Computed values

| formula | space group | case | method | remark | result |
|---|---|---|---|---|---|
| orthorhombic CsNaCd₈Sb₆ | Pmmm | - | DFT-PBE | - | density of states within about 0.4 eV of the Fermi level 0.173 states/eV per atom |
| orthorhombic I | Fmmm | at p = 2 GPa | r2SCAN+rVV10 | - | density of states within about 0.4 eV of the Fermi level 0.469 states/eV per atom |
| triclinic Sc₂Nb₂AuAg | P-1 | ordered variant in P-1 | DFT-PBE | - | density of states within about 0.4 eV of the Fermi level 0.794 states/eV per atom; energy relative to the Cm order -6.409 meV/atom |
| cubic ZnMn₂Se₄ | Fd-3m | (001) biaxial strain, ε∥ = +2.4%, ε⊥ = 0 | DFT-PBE | - | density of states within about 0.4 eV of the Fermi level 0.415 states/eV per atom; spin polarisation near the Fermi level 77.15 %; largest spin moment on one atom 3.833 μB; energy relative to the unstrained cell 9.167 meV/atom; mean in-plane stress, positive in tension 2.743 GPa |
| trigonal HfZrTaN₃ | P3m1 | - | DFT-r2SCAN | - | density of states within about 0.4 eV of the Fermi level 0.347 states/eV per atom |
| monoclinic Ti₂Ni₂GeSi | P2₁/m | +1% biaxial strain parallel to (010) | WC | doubtful: the average over energy may be far from the value at the Fermi level itself, and can even change the other way | density of states within about 0.4 eV of the Fermi level 0.554 states/eV per atom |
| trigonal Ga₄GeTe₇ | P-3m1 | - | rev-vdW-DF2 | - | density of states within about 0.4 eV of the Fermi level 0.464 states/eV per atom |
| orthorhombic TiTaAl₄ | Imma | - | DFT-r2SCAN | - | density of states within about 0.4 eV of the Fermi level 0.441 states/eV per atom |
| Hf2SnNbO8 | Amm2 | - | revTPSS | doubtful | density of states within about 0.4 eV of the Fermi level 0.224 states/eV per atom |
| PdNi2Si3 | P4mm | +1% uniaxial strain along [100] | DFT (LDA) | - | density of states within about 0.4 eV of the Fermi level 0.276 states/eV per atom; energy relative to the unstrained cell -0.009 meV/atom; uniaxial stress, positive in tension 0.195 GPa |
| monoclinic TaNbO₄ | P2₁/c | (010) biaxial strain, ε∥ = -1.5%, ε⊥ = 0 | DFT-r2SCAN | - | density of states within about 0.4 eV of the Fermi level 0.369 states/eV per atom; energy relative to the unstrained cell 9.731 meV/atom; mean in-plane stress, positive in tension -8.393 GPa |
| orthorhombic NbVO₄ | Pmn2₁ | +2.25% uniaxial deformation along [010], cell otherwise fixed | DFT-PBE | - | density of states within about 0.4 eV of the Fermi level 0.425 states/eV per atom; spin polarisation near the Fermi level 70.64 %; largest spin moment on one atom 1.696 μB |